Simulation summary

r2SCAN run on CoSbS in #61 finished: highest polar longitudinal frequency = 367 cm-1
r2SCAN and HSE06 run on Cu3(OH)2F4 in P21/c finished: highest polar longitudinal frequency = 3397 cm-1
r2SCAN run on Ag5VS4F2 in #38 finished: highest polar longitudinal frequency = 478 cm-1
r2SCAN and HSE06 run on BaFeN2 in #64 finished: highest polar longitudinal frequency = 816 cm-1
r2SCAN and r2SCAN+rVV10 run on Zn2In2S5 in #186 finished: highest polar longitudinal frequency = 410 cm-1
r2SCAN and r2SCAN+rVV10 run on Sr2MgBiSb in #36 finished: highest polar longitudinal frequency = 264 cm-1
r2SCAN+rVV10 and HSE06 run on K2CoS2 in #72 finished: highest polar longitudinal frequency = 337 cm-1
r2SCAN run on K3Nb3O6(BO3)2 in P31m finished: highest polar longitudinal frequency = 1408 cm-1